First-principles data

clean TiN(100) slab, surface Ti atom (bonded to 5 N, and to F of the adsorbate; 0.1 Å above the adsorbate-free surface's top heavy atom; one of 2 alike) beside reacted XeF2 (split into Xe (on Ti) and 2 × F (on Ti)), coverage 0.86 per nm² / PBEsol ΔSCF on r2SCAN+rVV10 geometries (remark: its lab check passed, but had no case like this; its calibration, in a metal, may not carry over; other products may be lower) / Fermi-referenced Ti 2p3/2 XPS binding energy calibrated to a single measured peak: 455.56 eV